The recoil ejection of Mo from the surface of (100) surface of molybdenum, initially bare, with 1.3 nitrogen atoms added per square nanometer (kick along the outward normal to Mo, 9 Mo-Mo and 1 Mo-N bonds to the surface, 0.60 Å below the highest atom, 0.79 nm² cell at 0 K) was studied in r2SCAN (remark: this method missed its lab check on differences between elements' cohesive energies; r2SCAN probably overstates the slab's magnetism), where its frozen-geometry removal energy E_rem of neutral Mo equals 6.51 eV.
Within RPBE on r²SCAN geometries, the recoil ejection of Ge from the surface of adsorbate-free buckled-dimer Ge(100)-p(2×2) surface (Ge in the outermost position with 3 Ge–Ge bonds to the surface, given a kick 50° off the outward normal in a randomly chosen open azimuth, supercell area 1.28 nm², 0 K) (remark: the same calculation in r2SCAN missed its lab check on differences between elements' cohesive energies) is found to have a frozen-geometry removal energy E_rem of neutral Ge of 4.39 eV.
Within r²SCAN+rVV10 on r²SCAN geometries, the recoil ejection of HfCl from the surface of aminated monoclinic HfO2(001), with 3.8 bridging NH2 and 3.8 bridging OH per nm², then modified (added HCl: 1.9 per nm²) (whole HfCl group kicked away from the surface along its normal, ligands shared with neighbours included, 6 Hf-O and 1 Cl-Hf surface bonds, Hf 3.18 Å below the topmost atom, 1.06 nm² slab cell at 0 K) (remark: not checked against measurements) is found to have a ΔE for removal of neutral HfCl to infinity (all atoms frozen) of 22.79 eV.
The recoil ejection of N from the surface of (110) surface of copper, initially bare, with 16.7 nitrogen atoms added per square nanometer (N atom 0.05 Å below the topmost atom, with 4 N-Cu bonds to the surface, recoil along the outward surface normal, 0.72 nm² cell, 0 K) was studied in r²SCAN+rVV10 on r²SCAN geometries (remark: the same calculation in r2SCAN missed its lab check on differences between elements' cohesive energies), where its frozen-geometry removal energy E_rem of neutral N equals 5.73 eV.
Within RPBE on r²SCAN geometries, the recoil ejection of SiH from the surface of Si(100)-(2×1), with one H on each dimer atom (kick 50° from the outward normal at a random open azimuth to the group SiH as a whole, which has 3 Si-Si bonds to the surface and whose Si lies 1.39 Å below the highest atom, 1.18 nm² cell at 0 K) (remark: the same calculation in r2SCAN missed its lab check on differences between elements' cohesive energies) is found to have a ΔE for removal of neutral SiH to infinity (all atoms frozen) of 6.42 eV.
The recoil ejection of O from the surface of (110) surface of aluminum, initially bare, with 2.2 oxygen atoms added per square nanometer (outward normal impulse on an outermost oxygen atom bound to the surface via 3 aluminum neighbors, 0.90 nm² simulation cell at 0 K) was studied in r²SCAN+rVV10 on r²SCAN geometries (remark: the same calculation in r2SCAN missed its lab check on differences between elements' cohesive energies), where its frozen-geometry removal energy E_rem of neutral O equals 7.46 eV.